Simulation summary

When an O atom (bonded to 2 In and 2 Zn; to 1 In and 2 Zn without the defect; 3.11 Å from the defect) at an O vacancy (charge 0; the missing O was bonded to 3 In and 1 Zn; nearest metals In at 1.5 Å, In at 2.0 Å, Zn at 2.8 Å, In at 2.8 Å and In at 3.3 Å) in amorphous InGaZnO4 of low density (5.24 g/cm³) is calculated with r²SCAN (remark: such values missed their lab check; a learned potential made the glass), the quadrupole coupling C_Q of ¹⁷O is 1.18 MHz and the field-gradient asymmetry η is 0.32.